DFT results

Compound & Space group & Functional & Result \\
\hline
orthorhombic Ba3CrN3 & Cmcm, No. 63 & r²SCAN & mean Bader basin volume (Ba) 26.3 Å³; mean Bader basin volume (Cr) 14.1 Å³; mean Bader basin volume (N) 18.0 Å³ \\
Ni2IrSn4 & C2/m & r²SCAN & mean Bader basin volume (Ni) 13.4 Å³; mean Bader basin volume (Ir) 22.6 Å³; mean Bader basin volume (Sn) 20.1 Å³ \\
rhombohedral Na3PbIn3I8 & R-3m, No. 166 & r2SCAN+rVV10 & mean Bader basin volume (Na) 10.2 Å³; mean Bader basin volume (Pb) 27.1 Å³; mean Bader basin volume (In) 32.3 Å³; mean Bader basin volume (I) 52.8 Å³ \\
monoclinic SrNbF6 & C2, No. 5 & r²SCAN & mean Bader basin volume (Sr) 17.8 Å³; mean Bader basin volume (Nb) 10.5 Å³; mean Bader basin volume (F) 17.2 Å³ \\
triclinic Li2PaSnCl8 & P-1, No. 2 & r2SCAN+rVV10 & mean Bader basin volume (Li) 3.7 Å³; mean Bader basin volume (Pa) 19.7 Å³; mean Bader basin volume (Sn) 22.5 Å³; mean Bader basin volume (Cl) 34.2 Å³ \\
Lu5Tl3 & P63/mcm & r²SCAN & mean Bader basin volume (Lu) 19.9 Å³; mean Bader basin volume (Tl) 38.4 Å³ \\
triclinic C18H12N2O2 & P-1, No. 2 & r2SCAN+rVV10 & mean Bader basin volume (C) 10.5 Å³; mean Bader basin volume (H) 6.2 Å³; mean Bader basin volume (O) 12.9 Å³; mean Bader basin volume (N) 15.4 Å³ \\
monoclinic Hg2In2PaI6 & C2/m, No. 12 & r2SCAN+rVV10 & mean Bader basin volume (Hg) 42.2 Å³; mean Bader basin volume (In) 33.5 Å³; mean Bader basin volume (Pa) 22.5 Å³; mean Bader basin volume (I) 47.9 Å³ \\
monoclinic C17H16O4S2 & C2/c, No. 15 & r2SCAN+rVV10 & mean Bader basin volume (C) 11.1 Å³; mean Bader basin volume (H) 6.3 Å³; mean Bader basin volume (O) 18.0 Å³; mean Bader basin volume (S) 6.7 Å³ \\
Pb3V2O8 & P21/c & r²SCAN & mean Bader basin volume (Pb) 21.8 Å³; mean Bader basin volume (V) 7.5 Å³; mean Bader basin volume (O) 15.2 Å³ \\
trigonal KAgSeF6 & P312, No. 149 & r²SCAN & mean Bader basin volume (K) 21.1 Å³; mean Bader basin volume (Ag) 21.5 Å³; mean Bader basin volume (Se) 9.6 Å³; mean Bader basin volume (F) 16.7 Å³ \\
monoclinic Cs2SiTeSeS & C2/m, No. 12 & r2SCAN+rVV10 & mean Bader basin volume (Cs) 40.4 Å³; mean Bader basin volume (Si) 9.7 Å³; mean Bader basin volume (Te) 53.9 Å³; mean Bader basin volume (Se) 45.3 Å³; mean Bader basin volume (S) 35.4 Å³ \\
C4H6N6O & Cc & r2SCAN+rVV10 & mean Bader basin volume (C) 7.6 Å³; mean Bader basin volume (H) 3.6 Å³; mean Bader basin volume (O) 19.0 Å³; mean Bader basin volume (N) 13.8 Å³ \\
Hf6IrAl2 & P-62m & r²SCAN & mean Bader basin volume (Hf) 17.9 Å³; mean Bader basin volume (Ir) 26.6 Å³; mean Bader basin volume (Al) 23.2 Å³ \\
Ca2Ag & C2/m & r²SCAN & mean Bader basin volume (Ca) 23.4 Å³; mean Bader basin volume (Ag) 49.3 Å³ \\
tetragonal Ca2ScPt7Ge3 & I-4m2, No. 119 & r²SCAN & mean Bader basin volume (Ca) 13.0 Å³; mean Bader basin volume (Sc) 9.3 Å³; mean Bader basin volume (Pt) 22.1 Å³; mean Bader basin volume (Ge) 15.7 Å³ \\
Cu3Ag3Zn2 & Amm2 & r²SCAN & mean Bader basin volume (Cu) 13.2 Å³; mean Bader basin volume (Ag) 16.4 Å³; mean Bader basin volume (Zn) 12.8 Å³ \\
Rh2Zn13 & P-1 & r²SCAN & mean Bader basin volume (Rh) 17.6 Å³; mean Bader basin volume (Zn) 13.6 Å³ \\
KB3H8 & Cmcm & r²SCAN & mean Bader basin volume (K) 21.4 Å³; mean Bader basin volume (B) 4.6 Å³; mean Bader basin volume (H) 10.1 Å³ \\
orthorhombic LaPt2Ga3 & Cmcm, No. 63 & r²SCAN & mean Bader basin volume (La) 22.7 Å³; mean Bader basin volume (Pt) 22.1 Å³; mean Bader basin volume (Ga) 15.2 Å³ \\
Na2HgPb & F-43m & r²SCAN & mean Bader basin volume (Na) 10.4 Å³; mean Bader basin volume (Hg) 37.5 Å³; mean Bader basin volume (Pb) 41.5 Å³ \\
Sr2Ag3Ga4Al & P-4m2 & r²SCAN & mean Bader basin volume (Sr) 19.4 Å³; mean Bader basin volume (Ag) 24.3 Å³; mean Bader basin volume (Ga) 22.2 Å³; mean Bader basin volume (Al) 15.2 Å³ \\
Y3Pt12Sn & P4/mmm & r²SCAN & mean Bader basin volume (Y) 12.1 Å³; mean Bader basin volume (Pt) 18.5 Å³; mean Bader basin volume (Sn) 13.6 Å³ \\
Cd2B2O5 & P-1 & r²SCAN & mean Bader basin volume (Cd) 14.7 Å³; mean Bader basin volume (B) 1.6 Å³; mean Bader basin volume (O) 14.6 Å³ \\
monoclinic PbNb5Se8 & C2/m, No. 12 & r²SCAN & mean Bader basin volume (Pb) 26.4 Å³; mean Bader basin volume (Nb) 14.5 Å³; mean Bader basin volume (Se) 24.7 Å³ \\
MnUF6·3H2O & C2/c & r2SCAN+U & mean Bader basin volume (Mn) 10.0 Å³; mean Bader basin volume (U) 15.1 Å³; mean Bader basin volume (O) 17.4 Å³; mean Bader basin volume (H) 1.8 Å³; mean Bader basin volume (F) 14.0 Å³ \\
monoclinic UCrP & P2_1/m, No. 11 & r²SCAN & mean Bader basin volume (U) 19.1 Å³; mean Bader basin volume (Cr) 11.4 Å³; mean Bader basin volume (P) 18.0 Å³ \\
hexagonal Hf3NiPt2Zn3 & P-62m, No. 189 & r²SCAN & mean Bader basin volume (Hf) 13.5 Å³; mean Bader basin volume (Ni) 15.5 Å³; mean Bader basin volume (Pt) 23.9 Å³; mean Bader basin volume (Zn) 14.6 Å³ \\
orthorhombic YVO3 & Imma, No. 74 & r2SCAN+U & mean Bader basin volume (Y) 12.6 Å³; mean Bader basin volume (V) 7.6 Å³; mean Bader basin volume (O) 12.2 Å³ \\
trigonal ordered MoTe0.5Se0.5S & P3m1, No. 156 & r2SCAN+rVV10 & mean Bader basin volume (Mo) 13.7 Å³; mean Bader basin volume (Te) 26.9 Å³; mean Bader basin volume (Se) 23.8 Å³; mean Bader basin volume (S) 22.1 Å³ \\
BaSrMg2 & P4/mmm & r²SCAN & mean Bader basin volume (Ba) 35.8 Å³; mean Bader basin volume (Sr) 26.7 Å³; mean Bader basin volume (Mg) 47.5 Å³ \\
RaRuTeO6 & P312 & r²SCAN & mean Bader basin volume (Ra) 30.2 Å³; mean Bader basin volume (Ru) 11.1 Å³; mean Bader basin volume (Te) 9.1 Å³; mean Bader basin volume (O) 15.4 Å³ \\